Simulation summary

DFT-HSE06 gives a silicon–magnesium defect pair (SiAl–MgAl) in α-Al₂O₃ (space group R-3c) (charge -1, spin 1/2, about C1 symmetry, nucleus: O with 3 Al at 1.79 to 1.92 Å, 2.32 Å from the atom with the most spin) (remark: this charge is never the stable one) a net p spin on the atom (in its PAW sphere) of 0.050 electrons. DFT-HSE06 gives an yttrium–scandium defect pair (YZr–ScZr) in baddeleyite (ZrO₂) (charge -1, spin 1/2, about C1 symmetry, nucleus: O with 3 Zr at 2.06 to 2.18 Å, 2.68 Å from the atom with the most spin) (remark: this charge is never the stable one) a net p spin on the atom (in its PAW sphere) of 0.048 electrons. DFT-HSE06 gives an oxygen–oxygen defect pair (ON–ON) in wurtzite AlN (charge +1, spin 1/2, about Cs symmetry, nucleus: N with 4 Al at 1.88 to 1.89 Å, 1.88 Å from the atom with the most spin) (remark: this charge is never the stable one) a net p spin on the atom (in its PAW sphere) of 0.023 electrons. DFT-HSE06 predicts that a zirconium–iron defect pair (ZrGa–FeGa) in β-Ga₂O₃ (charge +1, spin 5/2, on the Ga site with 6 O at a mean 2.00 Å and the Ga site with 6 O at a mean 2.00 Å, about C1 symmetry, nucleus: O with 2 Ga at 1.84 to 1.95 Å and 1 Fe at 1.92 Å, 1.92 Å from the atom with the most spin) has a net p spin on the atom (in its PAW sphere) of 0.125 electrons. DFT-HSE06 gives a titanium–nitrogen defect pair (TiMg–NO) in magnesium oxide (MgO) (space group Fm-3m) (charge +2, spin 1/2, about C2v symmetry, nucleus: N with 1 Ti at 2.00 Å and 5 Mg at 2.18 to 2.25 Å, part of the defect and with the most spin) a net p spin on the atom (in its PAW sphere) of 0.492 electrons. DFT-HSE06 gives gold substituting for hafnium (AuHf) in ordered Hf₀.₅Zr₀.₅O₂ (space group Pc) (polar orthorhombic phase, Hf and Zr in alternate (001) planes, charge 0, spin 1/2, about C1 symmetry, nucleus: O with 2 Zr at 2.07 to 2.16 Å and 1 Hf at 2.12 Å, 4.45 Å from the atom with the most spin) a net p spin on the atom (in its PAW sphere) of 0.037 electrons. DFT-HSE06 gives the platinum interstitial (Ptᵢ) in α-GaN (charge +3, spin 1/2, about C1 symmetry, nucleus: N with 4 Ga at 1.98 to 2.03 Å and 1 Pt at 2.37 Å, 2.37 Å from the atom with the most spin) (remark: this charge is never the stable one) a net p spin on the atom (in its PAW sphere) of 0.109 electrons. DFT-HSE06 gives a nitrogen–hafnium defect pair (NO–HfSi) in α-quartz SiO₂ (charge +1, spin 1, about C1 symmetry, nucleus: O with 1 Si at 1.61 Å and 1 Hf at 1.91 Å, 2.78 Å from the atom with the most spin) a net p spin on the atom (in its PAW sphere) of 0.019 electrons.